Simulation summary

r²SCAN predicts that Nb10CoRh (space group C2/m) (-1.5% biaxial strain in the (100) plane) (remark: without LO-TO splitting) has a maximum zone-center phonon frequency (no LO-TO splitting) of 254 cm-1.
rVV10 gives ZrSn2S4Se2 (space group P3m1) (at 2 GPa) (remark: without LO-TO splitting) a maximum zone-center phonon frequency (no LO-TO splitting) of 330 cm-1.
PET-OMAD-S (machine-learned potential) predicts that ordered In0.5Ga0.5P0.5As0.5 (space group P3m1) (-0.8% biaxial strain in the (10-10) plane) (remark: without LO-TO splitting) has a maximum zone-center phonon frequency (no LO-TO splitting) of 353 cm-1.
LDA gives SrCaNCl (space group P-3m1) (remark: without LO-TO splitting) a maximum zone-center phonon frequency (no LO-TO splitting) of 507 cm-1.
r²SCAN gives ordered Sn0.4Ge0.6 (space group Imma) (remark: without LO-TO splitting) a maximum zone-center phonon frequency (no LO-TO splitting) of 250 cm-1.
SevenNet-l3i5 (machine-learned potential) predicts that MgHg3S2Te2 (space group Pm) (+1.6% biaxial strain in the (001) plane) (remark: without LO-TO splitting) has a maximum zone-center phonon frequency (no LO-TO splitting) of 304 cm-1.
PBEsol predicts that LiCaScF6 (space group P-6) (remark: without LO-TO splitting) has a maximum zone-center phonon frequency (no LO-TO splitting) of 454 cm-1.
MACE-MPA-0 (machine-learned potential) predicts that KInRuH6 (space group P312) (remark: without LO-TO splitting) has a maximum zone-center phonon frequency (no LO-TO splitting) of 1929 cm-1.